Compound; Symmetry; Theory; Result
AgMg3; P63cm; DFT (r2SCAN); (ρλ)_max (worst transport axis) 17.0 ×10⁻¹⁶ Ω m²
F8K2NaPu; I4/mmm; r2SCAN+U; "magnitude of e²qQ/h at the Na site 1.38 MHz; highest NQR transition frequency for Na 0.691 MHz; EFG tensor eigenvalue V_zz for F 8.46 ×10²¹ V/m²; fluorine electric field gradient (EFG) asymmetry parameter 0.16"